## single H₂ molecule in an interstitial position in low-density (4.75 g/cm³) amorphous InGaZnO₄
r2SCAN results
remark: a learned potential made the glass; not checked against measurements
standard deviation over sites beside voids of the lowest single-hop barrier (charge 0, from H2 to one H on metal and a hydroxyl): 0.10 eV